r2SCAN+rVV10 gives one Mo adatom on strained Ta(110) (εxx = εyy = +1.5%) a shortest distance to an Ta atom at the transition state of the lowest-barrier hop of 2.42 Å, a hTS of the easiest hop (zero at the clean surface's outermost atom) of 1.82 Å, a Bader charge at the saddle point of the lowest-barrier hop of -0.43 e and an unsigned Hirshfeld spin moment of the adatom in the transition state for the easiest hop of 0.89 μ_B.